double perovskite OsNiBa₂O₆, La dopant on a Ba site, 1/8 substitution
functional: MS1
near-Fermi-level density of states (DOS, window half-width ≈ 0.4 eV): 0.334 states/eV per atom
spin polarization P close to the Fermi level: 96.01 %
M_tot per cell: 17 μ_B
max. atomic spin moment ms: 1.739 μ_B

trigonal Ta₃Ti₃C₄Si₂ (P3̄m1), neutral C vacancy (site 2 of 2), pure-element reservoirs, 48-atom supercell
functional: r2SCAN+rVV10
remark: doubtful: it includes the strain energy of another functional's geometry
formation energy E_f: 2.44 eV

Ca2Cu4GeAs3 (P-4m2), neutral As vacancy (5-fold site), 30-atom cell
functional: DFT-PBEsol
near-Fermi-level density of states (DOS, window half-width ≈ 0.4 eV): 0.301 states/eV per atom

trigonal palladium thallium fluoride (PdTl₂F₆) (P3̄m1), Pb dopant on a Tl site, 1/6 substitution
functional: DFT-r2SCAN
M_tot per cell: 1 μ_B
max. atomic spin moment ms: 0.221 μ_B

orthorhombic AgAuAl intermetallic (Fmm2)
functional: RPA@r2SCAN
remark: doubtful: it includes the strain energy of another functional's geometry
E_mix (ref. Au₂Al and Ag₂Al, both I4/mmm): -32.44 meV per atom

monoclinic magnesium beryllium cadmium telluride (MgBeCd₂Te₄) (Cm), (010) slab, film thickness 4.4 Å
functional: DFT-r2SCAN
E_vac − E_VBM: 5.84 eV

triclinic Al₃In₄P₄As₃ (P1), neutral As vacancy (next to 3 Al and 1 In), 28-atom simulation cell
functional: DFT-r2SCAN
mean outward displacement of first-shell atoms from the defect site: -0.119 Å
largest displacement of a host atom: 0.713 Å

monoclinic CrIrNi intermetallic (P2₁/m)
functional: DFT-PBEsol
elastic Debye temperature θD: 454.1 K

tetragonal Mg₅Ni intermetallic (P4/mmm), (110) slab, film thickness 8.8 Å
functional: DFT-PBEsol
near-Fermi-level density of states (DOS, window half-width ≈ 0.2 eV): 0.584 states/eV per atom

MoNi₂ intermetallic, slab cut parallel to the (001) plane, approximately 11 Å thick, with Si on the outermost Ni sites
functional: DFT (LDA)
vacuum work function: 5.14 eV

orthorhombic niobium molybdenum nitride (Nb₃MoN₄) (Amm2), C dopant on a N site (next to 1 Mo and 5 Nb), with 8.33% carbon
functional: SOGGA
near-Fermi-level density of states (DOS, window half-width ≈ 0.4 eV): 0.213 states/eV per atom

tetragonal Ba₂SrPd₄Sn₃ intermetallic (P4̄m2), neutral Sn vacancy (5-fold site), 30-atom simulation cell
functional: r2SCAN+D3(BJ)-ATM
near-Fermi-level density of states (DOS, window half-width ≈ 0.4 eV): 0.560 states/eV per atom

tetragonal silver copper aluminum sulfide (AgCuAl₂S₄) (I4̄2m), (100) slab, film thickness 10.6 Å
functional: DFT-PBEsol
surface energy γ: 1.21 J m-2

tetragonal Nb₄Mo intermetallic (I4/m), (110) slab, film thickness 15.4 Å
functional: DFT-PBEsol
surface energy γ: 2.67 J m-2

trigonal TiSi₂C₃ (P3m1), Zr dopant on a Ti site, 1/9 substitution
functional: DFT-PBEsol
substitution energy E_sub: 0.59 eV

tetragonal Mo₄Rh₅Zn intermetallic (P4/mmm), (101) slab, film thickness 10.8 Å
functional: DFT-HSE06
remark: doubtful: it includes the strain energy of another functional's geometry
surface energy γ: 2.80 J m-2

monoclinic CdMg₂Se₂Te (Cm), Tl dopant on a Cd site, 1/6 substitution
functional: TASK
remark: doubtful
calculated width of the largest electronic gap close to EF: 2.140 eV

cubic Mo₆CuPt intermetallic (Pm3̄)
functional: MACE-MPA-0 (machine-learned potential)
compression modulus: 296 GPa

Ti3Pd4In2 (P-3m1), (10-10) surface, 7.7 Å film
functional: DFT-r2SCAN
near-Fermi-level density of states (DOS, window half-width ≈ 0.2 eV): 0.782 states/eV per atom
spin polarization P close to the Fermi level: 2.08 %
max. atomic spin moment ms: 0.909 μ_B

rhombohedral Ti₂Hf₂C₃N (R3̄m), neutral Ti vacancy, 32-atom simulation cell
functional: DFT-r2SCAN
mean outward displacement of first-shell atoms from the defect site: 0.106 Å
largest displacement of a host atom: 0.140 Å

rhombohedral Sc₂MoAl₃ intermetallic (R3̄m), Nb dopant on a Sc site, 1/16 substitution
functional: DFT-r2SCAN
near-Fermi-level density of states (DOS, window half-width ≈ 0.4 eV): 0.657 states/eV per atom

NiAs-type scandium monotelluride, (112̄0) slab, film thickness 10.1 Å
functional: DFT-HSE06
calculated bandgap: 0.00 eV

tetragonal ScPd₂Cu intermetallic (P4/mmm), Zn dopant on a Cu site, 1/8 substitution
functional: DFT-PBEsol
near-Fermi-level density of states (DOS, window half-width ≈ 0.4 eV): 0.458 states/eV per atom

tetragonal CuSrSF (P4/nmm), P dopant on a S site, 1/8 substitution
functional: DFT-r2SCAN
substitution energy E_sub: 1.48 eV

orthorhombic yttrium aluminum sulfide (Y₄AlS₃) (Cmmm), Ga dopant on an Al site, 1/4 substitution
functional: DFT-PBEsol
substitution energy E_sub: -1.01 eV

tetragonal Ge₃Si₅ (P4̄m2), P dopant on a Si site (next to 2 Ge and 2 Si), 1/20 substitution
functional: DFT-r2SCAN
lattice constant a: 3.918 Å
lattice parameter c: 10.89 Å
average distance from the dopant site to its 4 nearest neighbors: 2.374 Å
change in average atomic volume: -0.581 %

tetragonal Sr₂Au₄Zn₃Ga intermetallic (P4̄m2), neutral Zn vacancy (4-fold site), 30-atom simulation cell
functional: DFT-r2SCAN
mean outward displacement of first-shell atoms from the defect site: -0.001 Å
largest displacement of a host atom: 0.105 Å

trigonal mercury tin selenide (HgSnSe) (P3m1), (112̄0) slab, film thickness 4.1 Å
functional: DFT-PBEsol
EA: 3.86 eV

Sr2Pt2In (C2/c), (010) surface, 8.9 Å film
functional: r2SCAN+SOC
remark: doubtful: it includes the strain energy of another functional's geometry
surface energy γ: 1.01 J m-2

tetragonal hafnium titanium bismuth antimonide (Hf₂Ti₂BiSb) (I4mm), (100) slab, film thickness 7.9 Å
functional: DFT-HSE06
vacuum work function: 3.98 eV

Cs2LiPO4 (Cmc21), neutral H interstitial, 32-atom cell, from the pure elements
functional: MS-B86bl
remark: doubtful: it includes the strain energy of another functional's geometry
formation energy E_f: 3.73 eV

Ti2WMoS8 (Pmm2)
functional: GFN1-xTB (tight binding)
remark: doubtful: it relaxed to a cell whose proportions differ from the given one's by over 8%
near-Fermi-level density of states (DOS, window half-width ≈ 0.4 eV): 0.647 states/eV per atom